Simulation summary

PBE0-D3(BJ)//ωB97X-D3(BJ) run on the gas-phase protolysis SiCl4 + H2O → SiCl3OH + HCl finished: ΔH_rxn at 298 K = -15.9 kJ mol⁻¹
DFT-LDA run on wurtzite Al0.83Sc0.17N with O on 12.5% of the anion sites and compensating vacancies on 4.17% of the cation sites, stress-free, one quasi-random Al38Sc8N42O6 cell (remark: the same calculation in r2SCAN+rVV10 missed its lab check) finished: in-plane optical dielectric constant (perpendicular to c) = 4.66, high-frequency dielectric constant parallel to the c axis = 4.92
rev-vdW-DF2//r²SCAN+rVV10 run on HCl-modified hydroxylated α-cristobalite SiO2(101), starting from 4.9 single silanols per nm² and adsorbing 3.7 HCl per nm², A = 1.63 nm² per surface cell finished: change in vacuum level on surface modification, aligned to the potential in the slab interior = 1.00 eV
CCSD(T)//ωB97X-D3(BJ) run on gas-phase dissociation PhCHO → Ph + HCO, parent molecule: benzaldehyde (remark: not checked against measurements) finished: D_0 = 4.22 eV
r2SCAN meta-GGA run on polarite (PdBi), after r2SCAN structural relaxation, unit cell with b < a < c finished: ⟨v_F⟩ = 7.44 ×10⁵ m/s
CCSD(T)//ωB97X-D3(BJ) run on Cl⁻ production by DEA to gas-phase MoO2ClI with MoO2I as the neutral fragment (remark: not checked against measurements; some of this molecule's thresholds have a large triples correction) finished: thermodynamic energy threshold E_thr at 0 K = 0.68 eV
HSE06 hybrid DFT run on monoclinic HfO2 (space group P21/c), interstitial Ru, net spin 0 μB at charge 0 and 1 μB at charge -1, in a metastable form at charge -1 (remark: one charge is never the lowest (negative U); the host also self-traps holes; such values missed their lab check) finished: luminescence band width at 0 K for capture of a hole by the defect with charge -1 = 0.42 eV
HSE06 hybrid DFT run on carbon (C) (space group Fd-3m), substitutional iron atom, μ_tot(q = +1) = 1 μB, μ_tot(q = 0) = 0 μB finished: ΔQ (+1/0) = 0.19 amu^½ Å, max. atomic displacement, +1/0 = 0.02 angstrom
optB88-vdW//rev-vdW-DF2 run on decomposition of surface-bound CH2C(O)CHC(CH2)O to surface-bound CH2C(O)CHC(CH)O and H on Rh(111) with 4.0 coadsorbed N atoms per nm², lateral cell area: 1.01 nm² (remark: not checked against measurements) finished: ΔE of reaction with adsorbates at infinite separation = 0.97 eV
r²SCAN+rVV10 on rev-vdW-DF2 geometries run on (100) face of bare copper, ordered monolayer of the phosphonic acid C11H25O3P (R-PO(OH)2 → RPO3H* + ½ H2, R = undecyl), packing density 5.26 molecules/nm², 2 per supercell (remark: not checked against measurements) finished: work function of the bare surface = 4.66 eV
RPBE//PBE0-D3(BJ) run on the gas-phase reaction MoCp2Cl2 → MoCpCl2 + Cp (remark: not checked against measurements) finished: enthalpy of reaction at 298 K = 176.1 kJ mol⁻¹
LAK on r²SCAN geometries run on amorphous In-Ga oxide (In:Ga = 3:1), Ga atom (bonded to 4 O; 3.66 Å from the defect) at interstitial H (charge -1; as a hydroxyl; nearest metals In at 2.6 Å, In at 2.6 Å, In at 3.2 Å, Ga at 3.2 Å and In at 3.3 Å) (remark: such values missed their lab check; a learned potential made the glass; it may ionize in a larger cell; metals trap two of the electrons, and in HSE06 such forms are almost never as stable as charge +1) finished: C_Q(⁷¹Ga) = -14.5 MHz
r²SCAN-D4//ωB97X-D3(BJ) run on the gas-phase dissociation InH3(NHMe2) → InH2(NHMe2) + H (remark: not checked against measurements) finished: D_0 = 3.06 eV
LAK run on C_O in the TiN(001)–m-HfO2(010)–TiN(001) capacitor stack with 3.7 surplus O per nm², interface 1, 2.2 Å from the electrode's outermost plane, site bonded to 2 Hf and 1 Ti, 9.4×10¹³ /cm² (remark: one site in one model) finished: electrons donated by the defect to the electrode (Bader) = -0.50, Bader partial charge of C = -1.87 e
PBE0-D3(BJ)/SMD//B3LYP-D4 run on the aqueous cleavage of the Si-O bond of SiH2(OH)-OSiH3 (a cluster model of hydrogen silsesquioxane) by water, 3 further explicit waters, in pure water, associative path (remark: this method missed its lab check; in ωB97M-V/SMD it lies below a neighboring minimum, so is no barrier from that side) finished: Gibbs energy change at 25 °C on going from the separated reactants to transition state 1 (Si-O formation accompanied by 2 H transfers) = 69.7 kJ mol⁻¹, ΔG_TS2 (Si-O breaking + H transfer, T = 25 °C, relative to the free reactants) = 70.6 kJ mol⁻¹
HSE06 hybrid DFT run on H_i near the pseudomorphic Si0.75Ge0.25/Si(001) interface, 4.1 Å from interface 1 into the Si, q = +1: bonded to 2 Si, q = -1: bonded to 1 Si (remark: one site in one model; a metastable level; its depth differs with its charge; this method missed its lab check) finished: E(+1/0) − E_V, with E_V of Si0.75Ge0.25 = 0.65 eV, (+1/0) charge transition level below the CBM of Si0.75Ge0.25 = 0.26 eV, E_t − E_v (+1/0), Si = 0.92 eV, thermodynamic transition level (+1/0), energy below the conduction band minimum of Si = 0.21 eV
non-spin-polarized r²SCAN+rVV10//rev-vdW-DF2 in VASP run on reaction AlH2(Me-amd)* → AlH(Me-amd)* + H* on Ir(111), Me-amd: N,N'-dimethylacetamidinate (remark: the same calculation in rev-vdW-DF2 missed its lab check; these minima needn't be the lowest) finished: E_a,fwd (from the adjacent pre-TS minimum) = 0.133 eV, activation energy for the back reaction from the local minimum just after the saddle point = 0.001 eV
PBEsol ΔSCF on r²SCAN+rVV10 geometries run on bare Ru(0001), Cl atom (in Cl3W; bonded to W) of reacted WCl5 (split into Cl3W (on Ru) and 2 × Cl (on Ru)), coverage 0.99 per nm² (remark: its lab check passed, but had no case like this; other products may be lower) finished: Cl 2p3/2 binding energy (referenced to the Fermi level, calibrated to one measured line) = 197.90 eV
harmonic transition-state theory on RPBE//rev-vdW-DF2 run on the reaction CH2CH* → CH2C* + H* on Si-terminated Mo5Si3(110) (remark: the barrier may be too low, as DFT didn't follow the whole path) finished: log10 of the rate constant of the forward reaction in s⁻¹ at 200 °C = 5.2, log10 of the rate constant of the forward reaction in s⁻¹ at 300 °C = 6.5, log10 of the rate constant of the forward reaction in s⁻¹ at 400 °C = 7.5, base-10 logarithm of the per-site reverse rate constant in s⁻¹ at 300 °C and unit coverages = 3.9
rev-vdW-DF2//r²SCAN+rVV10 run on bare tungsten(110), reaction [C4H12NSi]* + Mo(NtBu)2(NMe2)2 → NMe2* + [C4H12NSi]Mo(NtBu)2(NMe2)* (Mo(NtBu)2(NMe2)2 = bis(tert-butylimido)bis(dimethylamido)molybdenum) at a full inhibitor layer of bis(dimethylamino)dimethylsilane (bound by SiMe2(NMe2)2 → SiC4H12N* + C2H6N*; 1.3 per nm²), slab cell with a surface area of 1.48 nm² (remark: not checked against measurements; a higher saddle may lie on the way) finished: E_TS − E(separated reactants) = 2.88 eV, E_a from the adsorbed state = 3.53 eV
ωB97X-D3(BJ) run on gaseous IrBr⁻, quartet, anion of: iridium monobromide (remark: a ground state's spin is unsure) finished: d(Ir–Br) = 2.498 angstrom
r²SCAN+rVV10 with PBEsol's Born charges and ε∞ run on tin-alloyed rutile TiO2 containing 1 Sn in place of Ti per 8 formula units, single-domain (101) layer strained to match MoO2 in plane, P1 symmetry, axes labeled as in ideal rutile, cell shape and volume fixed, T = 0 K (remark: this method missed its lab check; for one orientation of the dopants; the cell is polar, so this may be a frozen ferroelectric's response; undoped rutile TiO2 comes out much too soft) finished: minimum principal static relative permittivity = 83.1, intermediate principal component of the diagonalized static dielectric tensor = 96.7, maximum principal static relative permittivity = 129
r2SCAN meta-GGA run on a-InGaZnO (In:Ga:Zn = 2:1:2), Zn atom (bonded to 4 O; to 5 O without the defect; 2.46 Å from the defect) at interstitial H (charge -1; as a hydroxyl; nearest metals Zn at 2.5 Å, In at 2.6 Å, Ga at 2.6 Å, Zn at 2.6 Å and Zn at 2.7 Å) (remark: such values missed their lab check; a learned potential made the glass; it may ionize in a larger cell; metals trap two of the electrons, and in HSE06 such forms are almost never as stable as charge +1; the sign means little, as η is near 1) finished: ⁶⁷Zn quadrupole coupling C_Q (eQV_zz/h) = 21.8 MHz, η_Q = 0.91
harmonic transition-state theory on rev-vdW-DF2 run on reaction MoCp(CO)2(NO)* → Mo(CO)2(NO)* + (Cp)* on Mo(110) precovered with 1.7 (Cp) per nm², lateral cell area: 1.75 nm² (remark: this method missed its lab check on clean surfaces' barriers; the barrier may be too high, as the path starts above the reactants' lowest state; may be too fast, as any rise to the separated fragments isn't counted) finished: log10 of the reactive sticking probability at 300 °C, assuming no blocking by the layer = 0.0